crystal & space group & functional & volume [Å³/atom] \\
\hline
Tl2ThF6 & P-62m, #189 & r²SCAN & 17.4 \\